First-principles data

The etch step (*Si)3Si• + C2F6(g) → (*Si)3SiF + CF3(CF2)(g) (the dangling bond taking F from C2F6) on Si(111) covered by 1 ML F (one per top Si atom) (1.15 nm² cell) was studied in r2SCAN+rVV10 (remark: not checked against measurements), where its adsorption energy of the reactant in the initial state, negative when bound equals -0.26 eV, its E_rxn, isolated reactants to isolated products equals -0.40 eV, its reaction energy before product desorption, relative to the separated reactants equals -0.60 eV and its desorption energy (E_des) of the gas-phase product equals 0.20 eV.
Within HSE06-D3(BJ)//r2SCAN+rVV10, the etch step (*O)3SiF + ClF3(g) → (*O)2SiF2 + *OClF2 (ClF3 breaking the Si-O back bond) on α-cristobalite SiO₂(101) with a surface F concentration of 4.9 × 10¹⁴ atoms/cm² (1.63 nm² cell) (remark: not checked against measurements) is found to have an energy of adsorption before reaction (negative = favourable) of -0.23 eV.
The reaction AsH3(g) + H* → AsH2* + H2(g) (exchange with a surface group; the two bonds swap partners) at a surface Ge atom next to Ge on Si(001)-(2×1):H (2.36 nm² cell) was studied in rev-vdW-DF2//r2SCAN+rVV10 (remark: not checked against measurements), where its ΔE_ads before reaction (negative if bound) equals -0.18 eV, its energy of reaction between isolated reactants and isolated products equals -0.55 eV, its reaction energy ΔE, separated reactants → adsorbed products (before desorption) equals -0.55 eV and its E_des of the gaseous product equals 0.01 eV.